DFT results

* NaK2TlBr4 in Cmmm: LAK E<sub>mix</sub> (ref. NaTl<sub>3</sub>Br<sub>4</sub> and NaK<sub>3</sub>Br<sub>4</sub>, both Cmmm) -8.804 meV atom⁻¹